Simulation summary

Compound, System, Method, Remark, Estimated outward kinetic energy of the ejected OH after a recoil of 6.946 eV [eV], Estimated outward kinetic energy of the ejected OH after a recoil of 7.328 eV [eV], Estimated outward kinetic energy of the ejected OH after a recoil of 8.966 eV [eV]
"hydroxylated α-Al2O3(1-102), with 4.1 terminal OH and 4.1 bridging OH per nm²", "recoil ejection of OH from the surface, entire OH fragment knocked perpendicularly away from the surface, initially held by 1 O–Al bond with its O atom 0.75 Å lower than the highest atom, lateral cell area 1.22 nm², 0 K", r²SCAN molecular dynamics, not checked against measurements, 0.01, 0.42, 2.13